Simulation summary

1. AcRhSbO6 (space group P-31c): r2SCAN volume per atom 14.4 Å³/atom
2. intermetallic ScNi4Sn6 (space group I-42m): r2SCAN absorption cross section per unit volume of a small sphere in water from 400 to 700 nm 13 μm²/μm³, absorption cross section per unit volume of a small sphere in water from 700 to 1350 nm 6.1 μm²/μm³
3. AgAuIn2O4 (silver gold indium oxide) (space group P-6m2): r2SCAN interband part of Im ε(ω) at a photon energy of 3 eV 0.79, interband part of Im ε(ω) at a photon energy of 5 eV 4.5
4. Ba4MgPu3O12 (barium magnesium plutonium oxide) (space group C2/m): r2SCAN+U net spin moment μS from a spin-orbit calculation 3.84 μB per formula unit
5. Ni5SnB (nickel tin boride) (space group P4/mmm): r2SCAN saturation magnetization 0.053 T, spin polarization P at the Fermi energy -31 %
6. K2Co3V2O8(OH)2 (space group C2/m): r2SCAN+U shifted to the HSE06 gap index of refraction at 589 nm along a principal axis tilted 42° from a 2.01, refractive index at 589 nm in a direction 41° from the b axis 2.01, index of refraction at 589 nm for light polarized 29° from the c-axis 2.04
7. BaCuCrTe3 (space group Cmcm): r2SCAN+rVV10 mean Bader basin volume V_Bader of Ba 27.1 Å³, mean Bader basin volume V_Bader of Cu 14.8 Å³, mean Bader basin volume V_Bader of Cr 13.1 Å³, mean Bader basin volume V_Bader of Te 36.3 Å³
8. Rh4Zn2GaSi (rhodium zinc gallium silicide) (space group P4/mmm): r2SCAN electric field gradient Vzz at Rh -1.02 ×10²¹ V/m², asymmetry parameter of the electric field gradient at Rh 0.79, electric field gradient Vzz at Ga -0.14 ×10²¹ V/m², asymmetry parameter of the electric field gradient at Ga 0.00, size of the Ga NMR quadrupolar coupling CQ 0.583 MHz, highest pure quadrupole resonance frequency of gallium 0.292 MHz
9. TmAgSe2 (thulium silver selenide) (space group P2_12_12_1): r2SCAN electron DOS effective mass 1.3 mₑ, NC (300 K) 3.8e+19 cm^-3, energy separation to the next conduction band 0.00 eV, effective mass of holes 0.61 mₑ, m*_DOS,h 0.62 mₑ, effective density of states at the valence band edge at 300 K 1.2e+19 cm^-3
10. intermetallic ScFe4Ru (space group F-43m): r2SCAN avg. Bader charge (Sc) 1.57 e, avg. Bader charge (Fe) -0.19 e, avg. Bader charge (Ru) -0.82 e
11. Ca3EuMn2O8 (calcium europium manganese oxide) (space group P4mm): r2SCAN+U site-projected magnetic moment of Eu -6.19 μ_B
12. Sr2Ca6Mn7FeO24 (space group Amm2): r2SCAN+U electric field gradient Vzz at Sr 0.53 ×10²¹ V/m², asymmetry parameter of the electric field gradient at Sr 0.15, size of the Sr NMR quadrupolar coupling CQ 3.90 MHz, highest pure quadrupole resonance frequency of strontium 0.649 MHz, electric field gradient Vzz at Fe 0.09 ×10²¹ V/m², asymmetry parameter of the electric field gradient at Fe 0.28
13. PbTcF6 (space group C2/m): r2SCAN Tc-projected spin moment magnitude from a calculation with spin-orbit coupling 1.73 μ_B
14. CsRbSnS3 (cesium rubidium tin sulfide) (space group C2/m): r2SCAN+rVV10 electron DOS effective mass 0.56 mₑ, NC (300 K) 1.1e+19 cm^-3, energy separation to the next conduction band 0.15 eV, effective mass of holes 2.6 mₑ, m*_DOS,h 4.0 mₑ, effective density of states at the valence band edge at 300 K 2e+20 cm^-3
15. RaPuO4(OH)·H2O (space group P-1): r2SCAN Pu-projected spin moment magnitude from a calculation with spin-orbit coupling 0.90 μ_B
16. Bi2PuO4Cl (space group P4/mmm): r2SCAN formation energy -2.11 eV/atom